Simulation summary

NbRuPtGa (space group No. 119) | DFT (r2SCAN) | ε″ (interband, 3 eV) 25 | ε″ (interband, 5 eV) 11